DFT results

[HSE06] β-Ga2O3, Li_Ga, charge -1, spin 1/2, on the Ga site with 4 O at a mean 1.84 Å, about Cs symmetry, nucleus: O with 2 Ga at 2.01 Å and 1 Li at 2.03 Å, with the most spin: net p spin on the atom (in its PAW sphere) = 0.719 electrons
[HSE06] diamond cubic Si (space group Fd-3m), Pt on Si's site next to S on Si's site, charge 0, spin 1, about C3v symmetry, nucleus: Si with 4 Si at 2.35 to 2.36 Å, 5.81 Å from the atom with the most spin, mean of 3 alike (remark: the ground state is unsure; sensitive to the k-mesh; the isotropic part lacks core polarization): isotropic ²⁹Si hyperfine coupling a = -5.80 MHz, axial ²⁹Si hyperfine coupling b (A∥ = a + 2b) = -0.50 MHz
[PBEsol on HSE06 geometries] α-Al2O3 (space group R-3c), C_O–Ca_Al complex, charge 0, spin 1/2, about C1 symmetry, nucleus: Al with 5 O at 1.77 to 2.20 Å and 1 C at 1.94 Å, 1.94 Å from the atom with the most spin (remark: this charge is never the stable one): quadrupole coupling eQVzz/h of ²⁷Al = -8.81 MHz, net spin on the atom (in its Voronoi cell) = 0.040 electrons
[PBEsol on HSE06 geometries] β-Si3N4 (space group P63/m), Re on Si's site, charge +1, spin 1, about Cs symmetry: net spin on all the N atoms = 0.65 electrons, net spin on all the Re atoms = 1.21 electrons, net spin on all the Si atoms = 0.14 electrons
[r2SCAN] amorphous In-Ga-Zn oxide (In:Ga:Zn = 1:4:1), O atom (bonded to 2 Ga and 1 Zn; 2.89 Å from the defect) at an O vacancy holding one H (charge +1; as H on metal; the missing O was bonded to 1 In, 2 Ga and 1 Zn; nearest metals Ga at 1.8 Å, Zn at 2.1 Å, Ga at 2.3 Å, In at 2.4 Å and Ga at 3.5 Å) (remark: such values missed their lab check; a learned potential made the glass): quadrupole coupling C_Q of ¹⁷O = 5.38 MHz, field-gradient asymmetry η = 0.51
[harmonic transition-state theory on r2SCAN+rVV10//rev-vdW-DF2] N,N'-dimethylacetamidinate transfer from adsorbed Al(CH3CH(CH2)CH3)(Me-amd) to the Al/Ru-terminated RuAl(110) surface leaving adsorbed Al(CH3CH(CH2)CH3), Me-amd: N,N'-dimethylacetamidinate (remark: the same calculation in rev-vdW-DF2 missed its lab check on barriers; the slab's lower magnetic state isn't used): log10 of the forward rate constant in s⁻¹ (200 °C) = 9.0, log10 of the forward rate constant in s⁻¹ (300 °C) = 9.5, log10 of the forward rate constant in s⁻¹ (400 °C) = 9.9, log10 of the backward rate constant in s⁻¹ (300 °C, per site at unit coverages) = 11.1
[harmonic transition-state theory on optB88-vdW//rev-vdW-DF2] CH3CH2I(a) → C2H5(a) + I(a) on the Mo(110) surface with a preadsorbed iodine density of 5.3 atoms/nm², 1.12 nm² cell (remark: the same calculation in rev-vdW-DF2 missed its lab check on clean surfaces' barriers; any barrier to entering the layer is left out): log10 of the reaction probability per collision from the gas (300 °C, if the layer doesn't block it) = -2.1
[PBE0-D3(BJ) on r2SCAN+rVV10 geometries] Hf2Si2O5N2 glass, reaction Si-O + H2 → Si-H + H-O of one molecule with one Si-O bond, lowest found in a search over such bonds (remark: barely checked against measurements; a learned potential made the glass; probably about 0.2 eV too low, to judge by coupled cluster on molecules; the search is unsure in glasses with a metal; the attacked bond doesn't fully break; a higher saddle may lie on the way): transition-state energy (relative to the free gas and the empty glass) = 1.23 eV